First-principles data

Task: estimate the detailed balance with unit sticking on r2SCAN+rVV10//rev-vdW-DF2 result for CH2CHCCH adsorbed on Ru(10-11) (remark: the same calculation in rev-vdW-DF2 missed its lab check on binding energies).
Answer: log₁₀ of the desorption rate coefficient in s⁻¹ at 200 °C -30.7, log₁₀ of the desorption rate coefficient in s⁻¹ at 300 °C -22.0 and log₁₀ of the desorption rate coefficient in s⁻¹ at 400 °C -15.9

Q: What does detailed balance with unit sticking on optB88-vdW//rev-vdW-DF2 give for AlH2(acac) adsorbed on Mo(110) (acac: acetylacetonate) (remark: the same calculation in rev-vdW-DF2 missed its lab check on binding energies; some starts fell apart, so it may be short-lived)?
A: The log₁₀ of the desorption rate coefficient in s⁻¹ at 200 °C is -16.7, the log₁₀ of the desorption rate coefficient in s⁻¹ at 300 °C is -10.3 and the log₁₀ of the desorption rate coefficient in s⁻¹ at 400 °C is -5.9.

Q: What does detailed balance with unit sticking on rev-vdW-DF2 give for Mo(CO)6 adsorbed on Si-terminated hexagonal MoSi2(10-11) (remark: this method missed its lab check on binding energies)?
A: The log₁₀ of the desorption rate coefficient in s⁻¹ at 200 °C is 12.8, the log₁₀ of the desorption rate coefficient in s⁻¹ at 300 °C is 13.3 and the log₁₀ of the desorption rate coefficient in s⁻¹ at 400 °C is 13.7.

Q: What does detailed balance with unit sticking on RPBE//rev-vdW-DF2 give for I2/IrSi(011), Si-terminated, axes b < a < c (remark: the same calculation in rev-vdW-DF2 missed its lab check on binding energies; some starts fell apart, so it may be short-lived)?
A: The log₁₀ of the desorption rate coefficient in s⁻¹ at 200 °C is 10.1, the log₁₀ of the desorption rate coefficient in s⁻¹ at 300 °C is 11.0 and the log₁₀ of the desorption rate coefficient in s⁻¹ at 400 °C is 11.6.

Q: What does detailed balance with unit sticking on RPBE//rev-vdW-DF2 give for CO on the Al-terminated (110) surface of Al3Ta (remark: the same calculation in rev-vdW-DF2 missed its lab check on binding energies)?
A: The log₁₀ of the desorption rate coefficient in s⁻¹ at 200 °C is 11.1, the log₁₀ of the desorption rate coefficient in s⁻¹ at 300 °C is 11.9 and the log₁₀ of the desorption rate coefficient in s⁻¹ at 400 °C is 12.4.

Task: estimate the detailed balance with unit sticking on rev-vdW-DF2 result for O2/Ir(211) (remark: this method missed its lab check on binding energies).
Answer: log₁₀ of the desorption rate coefficient in s⁻¹ at 200 °C -10.3, log₁₀ of the desorption rate coefficient in s⁻¹ at 300 °C -5.6 and log₁₀ of the desorption rate coefficient in s⁻¹ at 400 °C -2.4

Q: What does detailed balance with unit sticking on optB88-vdW//rev-vdW-DF2 give for Al(C2H5)2I adsorbed on Al-terminated theta-CuAl2(001) (remark: the same calculation in rev-vdW-DF2 missed its lab check on binding energies)?
A: The log₁₀ of the desorption rate coefficient in s⁻¹ at 200 °C is 0.8, the log₁₀ of the desorption rate coefficient in s⁻¹ at 300 °C is 3.7 and the log₁₀ of the desorption rate coefficient in s⁻¹ at 400 °C is 5.7.

Task: estimate the detailed balance with unit sticking on rev-vdW-DF2 result for CH3F on Si-terminated C54-TiSi2(111) (remark: this method missed its lab check on binding energies).
Answer: log₁₀ of the desorption rate coefficient in s⁻¹ at 200 °C 12.4, log₁₀ of the desorption rate coefficient in s⁻¹ at 300 °C 12.5 and log₁₀ of the desorption rate coefficient in s⁻¹ at 400 °C 12.6

Q: What does detailed balance with unit sticking on rev-vdW-DF2 give for Al(CH3)2Cl/Rh(111) (remark: this method missed its lab check on binding energies; some starts fell apart, so it may be short-lived)?
A: The log₁₀ of the desorption rate coefficient in s⁻¹ at 200 °C is -2.5, the log₁₀ of the desorption rate coefficient in s⁻¹ at 300 °C is 1.1 and the log₁₀ of the desorption rate coefficient in s⁻¹ at 400 °C is 3.5.

Q: What does detailed balance with unit sticking on optB88-vdW//rev-vdW-DF2 give for Al(N(CH3)2)2Cp(ads) on aluminum/cobalt-terminated CoAl(110) (remark: the same calculation in rev-vdW-DF2 missed its lab check on binding energies; the program warned about an electronic state)?
A: The log₁₀ of the desorption rate coefficient in s⁻¹ at 200 °C is -12.7, the log₁₀ of the desorption rate coefficient in s⁻¹ at 300 °C is -6.8 and the log₁₀ of the desorption rate coefficient in s⁻¹ at 400 °C is -2.6.